1. orthorhombic Sr4AsP in Cmcm, No. 63: HSE06 volume per atom 32 Å³/atom
2. orthorhombic Pb4SSeTe2 in Pmm2, No. 25: MS-B86bl volume per atom 31 Å³/atom
3. tetragonal Pt2B in P4/mmm, No. 123: HSE06 volume per atom 13 Å³/atom
4. trigonal HfZrTiS6 in P312, No. 149: rVV10 volume per atom 22 Å³/atom
5. LaAuSe2 in Pnnm, -3% biaxial strain in the (010) plane: r2SCAN+SOC volume per atom 28 Å³/atom
6. tetragonal Au4Ni3 in I4/mmm, No. 139: PBEsol volume per atom 14 Å³/atom
7. orthorhombic Cs2Na2HfTe4 in C222, No. 21: MS0 volume per atom 45 Å³/atom
8. Ba4SrAu2S2O6 in C2/m: MACE-MPA-0 (machine-learned potential) volume per atom 21 Å³/atom
9. tetragonal CaTiV2O8 in I-4m2, No. 119: PET-MAD-S 1.6 (machine-learned potential) volume per atom 12 Å³/atom
10. monoclinic Sr4GeSI2 in P2/m, No. 10: PBEsol volume per atom 34 Å³/atom
11. SrRu2O6 in P-31m: r2SCAN+rVV10 volume per atom 13 Å³/atom
12. monoclinic SrCaLa2Pt8 in C2/m, No. 12: r2SCAN+SOC volume per atom 23 Å³/atom
13. trigonal AgLi2LaP2 in P-3m1, No. 164, +1.5% [0001] uniaxial strain: PET-MAD-S 1.6 (machine-learned potential) volume per atom 18 Å³/atom
14. trigonal Sr3Ag2Mg2P4 in P-3m1, No. 164, (10-10) biaxial strain, ε = -2%: CAM-B3LYP volume per atom 23 Å³/atom
15. hexagonal Ru3Zn in P-6m2, No. 187, (10-10) biaxial strain, ε = -1%: PBEsol volume per atom 13 Å³/atom
16. tetragonal Cs2BaPtO4 in I-4m2, No. 119: HSE06 volume per atom 20 Å³/atom